DFT results

At the r2SCAN ΔSCF on r2SCAN+rVV10 geometries level, a surface Al atom (bonded to 6 Ni and 4 Al, and to F of the adsorbate; 0.1 Å above the adsorbate-free surface's top heavy atom; one of 2 alike) beside reacted F2 (split into 2 × F (on Al)) on NiAl(110) (clean surface) (coverage 1.08 per nm²) (remark: its lab check passed, but had no case like this; its calibration, in a metal, may not carry over; other products may be lower) shows a core-level Al 2p3/2 binding energy (from the Fermi level, calibrated to one measured line) of 72.94 eV. At the B2GP-PLYP-D3(BJ)//ωB97X-D3(BJ) level, the gas-phase ion-pair formation e⁻ + PdCp(OH) → Pd(OH)⁻ + Cp⁺ + e⁻ (remark: not checked against measurements; a ground state's spin is unsure) shows a thermochemical threshold energy at 0 K of 9.03 eV. At the HSE06 level, N on Al's site in wurtzite AlN (P63mc) (charge +3, spin 1/2, about Cs symmetry, nucleus: Al with 4 N at 1.86 to 1.89 Å, 1.88 Å from the atom with the most spin, mean of 2 alike) shows a quadrupole coupling eQVzz/h of ²⁷Al of -4.19 MHz, a field-gradient asymmetry η of 0.30, a net spin on the atom (in its Voronoi cell) of 0.001 electrons, a net s spin on the atom (in its PAW sphere) of -0.003 electrons, a net p spin on the atom (in its PAW sphere) of -0.005 electrons and a net d spin on the atom (in its PAW sphere) of 0.005 electrons. According to r2SCAN+rVV10, a Si atom (bonded to 3 H and N; one of 2 alike) of intact adsorbed trisilylamine on hydroxylated m-HfO₂(-111) slab with 2.3 singly coordinated and 2.3 bridge-bonded OH groups per nm² of surface (coverage 0.76 per nm²) has a bond length Si-H of 1.48 Å, a bond length Si-N of 1.78 Å and a height above the adsorbate-free surface's top heavy atom of 1.6 Å. According to r²SCAN, ZrB₂ (P6/mmm) (AlB2-type structure, in shear on (10-10) along [0001], other stresses relaxed) (remark: past the peak, where the crystal may have given way) has a true shear stress (at 27.6% shear strain) of 27.5 GPa. According to PBE0-D3(BJ)//ωB97X-D3(BJ), the gas-phase dissociative electron attachment e⁻ + HfCl(NMe2)2 → HfCl(NMe2) + NMe2⁻ (remark: not checked against measurements; the spin-orbit correction may lower a closed shell slightly too much) has a thermochemical threshold energy at 0 K of 3.56 eV. According to r2SCAN with semicore states, an O atom (bonded to 1 In and 3 Zn at 1.92 to 2.13 Å) in amorphous InGaZnO4 of low density (5.53 g/cm³) (defect-free, quenched sample 1) (remark: such values missed their lab check; a learned potential made the glass) has a quadrupole coupling C_Q of ¹⁷O of -3.31 MHz. According to ωB97M-V//r2SCAN+rVV10, an inhibitor layer of hexafluoroacetylacetone (enol) (bound by Hhfac + OH* → C5HO2F6* + H2O) on amorphous SiO2 with 4.1 OH per nm² (1.45 nm² cell) (remark: r2SCAN+rVV10 missed its lab check on layers' densities and losses; one patch of a glass that a learned potential made; the full layer is unfavourable at 200 °C and 100 Pa; the slab has a lower form; this layer may not form) has a reaction energy per added molecule (from 2.1 to 2.8 per nm²) of 0.33 eV and a reaction energy per added molecule (from 2.8 to 3.4 per nm²) of 0.61 eV. At the PBE0-D3(BJ)//ωB97X-D3(BJ) level, the gas-phase dissociative electron attachment e⁻ + SiMe3(CF3) → SiMe3 + CF3⁻ (remark: not checked against measurements) shows a thermochemical threshold energy at 0 K of 2.27 eV. According to HSE06 on r2SCAN geometries, an In atom (bonded to 6 O; 2.71 Å from the defect) at interstitial H (charge -1; as H on metal; nearest metals Ga at 1.8 Å, In at 2.0 Å, In at 2.7 Å, In at 3.0 Å and Ga at 3.0 Å) in amorphous indium gallium zinc oxide with an atomic ratio of In:Ga:Zn = 2:2:1 (remark: such values missed their lab check, which had only other elements; a learned potential made the glass; usually not the lowest form at this charge) has a quadrupole coupling C_Q of ¹¹⁵In of 182 MHz. At the scalar-relativistic r2SCAN level, a pair of neutral Kr and Tc atoms in vacuum (lowest electronic state found, relative to the separate atoms) (remark: not checked against measurements) shows an interaction energy (0.7 Å apart) of 751.9 eV, an interaction energy (0.8 Å apart) of 471.5 eV and an interaction energy (0.9 Å apart) of 301.1 eV. At the RPBE on rescaled rev-vdW-DF2 geometries level, C_Si in CoSi₂(110) (Co/Si-terminated, site depth 3.8 Å) (remark: the same calculation in rev-vdW-DF2 missed its lab check on pure metals) shows a substitution energy (C taken from gaseous CH4 minus 2 H2, Si returned to solid Si) of 4.08 eV. According to harmonic transition-state theory on rev-vdW-DF2, the surface reaction TaCl₅(ads) + AlH₂(ads) → TaCl₄(ads) + AlH₂Cl(ads) on Al-terminated Al₃Ta(110) (remark: this method missed its lab check on barriers) has a log10 of the forward rate constant in s⁻¹ (200 °C, per site at unit coverages) of 11.4, a log10 of the forward rate constant in s⁻¹ (300 °C, per site at unit coverages) of 11.6 and a log10 of the forward rate constant in s⁻¹ (400 °C, per site at unit coverages) of 11.7. According to PBE0-D3(BJ)/SMD//B3LYP-D4, the aqueous cleavage of the Si-O bond of Si(OH)-O at a bridgehead of the cage Si(OSiH2O)3SiH (a cluster model of SiO2) by acid hydrolysis with H3O⁺ (3 further explicit waters, etchant at 1 mol/L, an alternative to the lowest path found, associative path) (remark: this method missed its lab check; probably too high, as the hydronium must stay beside the bond) has a Gibbs energy barrier at 25 °C (largest rise from the reactants or any minimum reached first) of 95.1 kJ/mol. At the transition-state theory on RPBE//r2SCAN+rVV10 level, the reaction SiHCl3(g) → SiHCl2* + Cl* (dissociative adsorption) at the two atoms of one dimer (bare Si and bare Si) on otherwise Br-passivated Si(001)-2×1 surface (2.36 nm² cell) (remark: r2SCAN+rVV10 missed its lab check on barriers) shows a log10 of the rate of crossing the barrier in s⁻¹ (from the gas at 1 Torr, per free site, 400 °C) of -5.4, a log10 of the rate of crossing the barrier in s⁻¹ (from the gas at 1 Torr, per free site, 600 °C) of -3.9, a log10 of the rate of crossing the barrier in s⁻¹ (from the gas at 1 Torr, per free site, 800 °C) of -2.9 and a log10 of the rate of crossing the barrier in s⁻¹ (from the gas at 1 Torr, per free site, 1000 °C) of -2.2. According to r2SCAN+rVV10, HfCp2Me2 adsorbed on hydroxylated anatase TiO2(001), with 4.7 terminal OH per nm² (coverage 0.78 per nm², intact) (remark: not checked against measurements; the real surface's reconstruction is left out) has an adsorption energy (negative if bound) of -0.82 eV.